Simulation summary

- monoclinic niobium nitride (Nb32N3) (space group #10): r²SCAN minimum Nb–N interatomic distance 2.07 angstrom, shortest Nb–Nb distance 2.74 angstrom
- rhombohedral La-Ag-Zn compound LaAg2Zn9 (space group #166): r²SCAN bare intraband plasma frequency ħω_p 4.13 eV, smallest principal value of unscreened ħω_p 3.67 eV, position of the lowest plasmon resonance 11.98 eV, Q_LSP (−ε′/ε″) at 633 nm 0.20, solar-weighted absorptance of an optically thick sample 34 %, light transmittance τv of a 10 nm layer 12 %
- orthorhombic Ca-Ga-Al compound Ca4GaAl3 (space group #25): r²SCAN hyperbolic spectral bandwidth Δ(ħω) 0.54 eV, mean imaginary dielectric constant ε₂ due to interband transitions at wavelengths of 800 to 2500 nm 20
- monoclinic Sr-Ag-In compound SrAg2In2 (space group #12): r²SCAN hyperbolic spectral bandwidth Δ(ħω) 0.00 eV, mean imaginary dielectric constant ε₂ due to interband transitions at wavelengths of 800 to 2500 nm 32